Calculations on the cleavage of adsorbed SiH$_2$Cl$_2$ to adsorbed SiH$_2$Cl plus adsorbed Cl on Ni/Si-terminated NiSi(111) precovered to 1.9 dmap per nm² (1.54 nm² cell, dmap: 1-dimethylamino-2-propoxide) with r2SCAN+rVV10//rev-vdW-DF2 (remark: the same calculation in rev-vdW-DF2 missed its lab check on clean surfaces' barriers; the layer has a lower arrangement that the search missed; the barrier may be too high, as the path starts above the reactants' lowest state; only an estimate, as no saddle converged; the clean surface's cell may differ in width; the clean surface's value is doubtful; it binds differently on the clean surface) yield a ΔE$_{TS}$ relative to the clean surface (gas-phase reference for both) of 0.24 eV.
Calculations on the reaction Al(CH$_3$)$_3$* → Al(CH$_3$)$_2$* + CH$_3$* on Al/Sc-terminated Al$_3$Sc(111) precovered with 5.2 I per nm² (1.16 nm² cell) with optB88-vdW//rev-vdW-DF2 (remark: the same calculation in rev-vdW-DF2 missed its lab check on clean surfaces' barriers; the layer rearranges into a higher form than its reference, and a lower one may exist; it binds differently on the clean surface) yield a ΔE$_{TS}$ relative to the clean surface (gas-phase reference for both) of 0.75 eV.
Calculations on the reaction chd* → cyclo[CH2CHCHCHCHCH]* + H* on Rh(111) precovered with 2.5 Me-amd per nm² (1.57 nm² cell, Me-amd: N,N'-dimethylacetamidinate, chd: 1,3-cyclohexadiene) with r2SCAN+rVV10//rev-vdW-DF2 (remark: the same calculation in rev-vdW-DF2 missed its lab check on clean surfaces' barriers; the slab's lower magnetic state isn't used; the clean surface's cell may differ in width; the clean surface's value is doubtful) yield a ΔE$_{TS}$ relative to the clean surface (gas-phase reference for both) of 0.57 eV.
With RPBE//rev-vdW-DF2, we obtain for SiCl$_4$(ads) → SiCl$_3$(ads) + Cl(ads) on Si-terminated Mo$_3$Si(110) at an Cl precoverage of 4.4 nm⁻² (1.35 nm² cell) (remark: DFT didn't follow the whole path; it binds differently on the clean surface; the clean surface's value is doubtful) a ΔE$_{TS}$ relative to the clean surface (gas-phase reference for both) of 0.17 eV.
Calculations on Cu(acac)2* → Cu(CH$_3$C(O)CHC(CH$_2$)O)(acac)* + H* on Al-terminated θ-CuAl$_2$(001) with 2.7 CH$_3$CH(CH$_2$)CH$_3$ nm⁻² preadsorbed (1.83 nm² cell, acac: acetylacetonate) with r2SCAN+rVV10//rev-vdW-DF2 (remark: the same calculation in rev-vdW-DF2 missed its lab check on clean surfaces' barriers; the surface itself rearranges; the layer rearranges into a higher form than its reference, and a lower one may exist; the search may have missed a lower arrangement of the layer; the clean surface was searched harder than the layer) yield a ΔE$_{TS}$ relative to the clean surface (gas-phase reference for both) of -0.36 eV.
Calculations on the reaction Ru(Me-amd)2(CO)2* → Ru(CH3NC(CH3)NCH2)(Me-amd)(CO)2* + H* on Ru(0001) precovered with 23.9 B per nm² (1.59 nm² cell, Me-amd: N,N'-dimethylacetamidinate) with r2SCAN+rVV10//rev-vdW-DF2 (remark: the same calculation in rev-vdW-DF2 missed its lab check on clean surfaces' barriers; the saddle has no imaginary mode on a rigid slab; the surface itself rearranges; the search may have missed a lower arrangement of the layer; the clean surface was searched harder than the layer; it binds differently on the clean surface) yield a ΔE$_{TS}$ relative to the clean surface (gas-phase reference for both) of 2.78 eV.
With RPBE//rev-vdW-DF2, we obtain for the reaction N2H4* + Br* → NH2NH* + HBr* on Mo(321) precovered with 6.3 Br per nm² (1.11 nm² cell) (remark: the layer rearranges into a higher form than its reference, and a lower one may exist; it binds differently on the clean surface) a ΔE$_{TS}$ relative to the clean surface (gas-phase reference for both) of 1.67 eV.
Calculations on Co(CH$_2$CHCH$_2$)(CO)$_3$* → Co(CH$_2$CHCH)(CO)$_3$* + H* over Si-terminated CoSi$_2$(111) in the presence of 6.1 CH$_2$CHCH$_2$ per nm² (1.49 nm² cell) with rev-vdW-DF2 (remark: this method missed its lab check on clean surfaces' barriers; the surface itself rearranges; it binds differently on the clean surface) yield a ΔE$_{TS}$ relative to the clean surface (gas-phase reference for both) of 2.41 eV.
With rev-vdW-DF2, we obtain for SiH$_3$Cl* → SiH$_3$* + Cl* on a CoSi(100) slab (Co/Si-terminated) with a preadsorbed EtCp coverage of 1.9 nm⁻² (1.56 nm² cell) (remark: this method missed its lab check on clean surfaces' barriers; the clean surface's value is doubtful; the clean surface's cell may differ in width) a ΔE$_{TS}$ relative to the clean surface (gas-phase reference for both) of -0.11 eV.
Calculations on H–H bond cleavage (H$_2$* → 2 H*) on Ir(111) at a Cp precoverage of 1.2 per nm² (1.61 nm² cell) with r2SCAN+rVV10//rev-vdW-DF2 (remark: the same calculation in rev-vdW-DF2 missed its lab check on clean surfaces' barriers; the saddle is mainly another motion than the bond's breaking; the clean surface's cell may differ in width; the clean surface's value is doubtful) yield a ΔE$_{TS}$ relative to the clean surface (gas-phase reference for both) of 0.07 eV.
With RPBE//rev-vdW-DF2, we obtain for the reaction H2* + I* → HI* + H* on Al-terminated Al3Ti(110) precovered with 6.4 I per nm² (1.4 nm² cell) (remark: the layer has a lower arrangement that the search missed; the surface itself rearranges; the clean surface was searched harder than the layer; a reactant or product has no intact minimum) a ΔE$_{TS}$ relative to the clean surface (gas-phase reference for both) of 0.83 eV.
Calculations on the reaction H2* → 2 H* on Ni-terminated δ-Ni2Si(100) (axes b < a < c) precovered with 13.4 Si per nm² (1.05 nm² cell) with RPBE//rev-vdW-DF2 (remark: it binds differently on the clean surface) yield a ΔE$_{TS}$ relative to the clean surface (gas-phase reference for both) of 0.75 eV.
With rev-vdW-DF2, we obtain for the reaction SiH$_3$Cl* → SiH$_2$Cl* + H* on Si-terminated tetragonal MoSi$_2$(112) precovered with 2.4 (CH$_3$)$_3$CN per nm² (1.65 nm² cell) (remark: this method missed its lab check on clean surfaces' barriers; the clean surface's cell may differ in width; it binds differently on the clean surface) a ΔE$_{TS}$ relative to the clean surface (gas-phase reference for both) of 0.26 eV.
With rev-vdW-DF2, we obtain for Si$_2$H$_6$* + Br* ⟶ SiH$_3$SiH$_2$* + HBr* over the Si-terminated tetragonal-phase WSi$_2$(112) slab precovered with 6.4 Br atoms per nm² (1.24 nm² cell) (remark: this method missed its lab check on clean surfaces' barriers; the layer has a lower arrangement that the search missed; the surface itself rearranges; the layer rearranges into a higher form than its reference, and a lower one may exist) a ΔE$_{TS}$ relative to the clean surface (gas-phase reference for both) of 1.51 eV.
Calculations on the reaction RhCl(CO)* → RhCl* + CO* on Si-terminated MnP-type RhSi(011) (axes b < a < c) precovered with 15.2 Si per nm² (1.58 nm² cell) with RPBE//rev-vdW-DF2 (remark: the barrier may be too high, as the path starts above the reactants' lowest state; the clean surface was searched harder than the layer; the clean surface's value is doubtful) yield a ΔE$_{TS}$ relative to the clean surface (gas-phase reference for both) of -0.15 eV.
Calculations on the reaction Ni(EtCp)2* → Ni(EtCp)* + (EtCp)* on Al/Ni-terminated NiAl(110) precovered with 7.3 CH3 per nm² (1.64 nm² cell) with optB88-vdW//rev-vdW-DF2 (remark: the same calculation in rev-vdW-DF2 missed its lab check on clean surfaces' barriers; the barrier may be too high, as the path starts above the reactants' lowest state; a lower path, on which other bonds change too, may exist; the clean surface's value is doubtful) yield a ΔE$_{TS}$ relative to the clean surface (gas-phase reference for both) of 2.01 eV.
With rev-vdW-DF2, we obtain for dissociation of adsorbed Ir(PF$_3$) into adsorbed Ir and adsorbed PF$_3$ on Si-terminated IrSi(011) (axes b < a < c) precovered with 16.5 Si atoms/nm² (1.57 nm² cell) (remark: this method missed its lab check on clean surfaces' barriers; the surface itself rearranges; only an estimate, as no saddle converged; it binds differently on the clean surface) a ΔE$_{TS}$ relative to the clean surface (gas-phase reference for both) of -1.90 eV.
Calculations on SiH$_3$CH$_3$* → SiH$_2$CH$_3$* + H* over Si-terminated NbSi$_2$(10$\bar{1}$2) in the presence of 7.8 CH$_3$ per nm² (1.53 nm² cell) with RPBE//rev-vdW-DF2 (remark: the barrier may be far too high, as the path may not begin at the reactant's lowest pose; the surface itself rearranges; the layer rearranges into a higher form than its reference, and a lower one may exist; may include a further rebuilding of the surface; it binds differently on the clean surface) yield a ΔE$_{TS}$ relative to the clean surface (gas-phase reference for both) of 1.32 eV.
Calculations on Al(C$_2$H$_5$)$_3$_ad → Al(C$_2$H$_5$)$_2$_ad + C$_2$H$_5$_ad on Cl-precovered Al$_3$Ta(110) (Al-term., 7.2 Cl_ad/nm²) (1.4 nm² cell) with optB88-vdW//rev-vdW-DF2 (remark: the same calculation in rev-vdW-DF2 missed its lab check on clean surfaces' barriers; the barrier may be far too high, as the path may not begin at the reactant's lowest pose; the surface itself rearranges; counts from the reactant's rearranged layer; the top may be too high, as its layer is in a higher form than the reactant's; may include a further rebuilding of the surface; it binds differently on the clean surface; the clean surface's value is doubtful) yield a ΔE$_{TS}$ relative to the clean surface (gas-phase reference for both) of 0.92 eV.
Calculations on the reaction PtCl2(CO)2* → PtCl2(CO)* + CO* on Si-terminated PtSi(011) (axes b < a < c) precovered with 3.8 N(CH3)2 per nm² (1.58 nm² cell) with RPBE//rev-vdW-DF2 (remark: DFT didn't follow the whole path; it binds differently on the clean surface; the clean surface's value is doubtful) yield a ΔE$_{TS}$ relative to the clean surface (gas-phase reference for both) of 2.16 eV.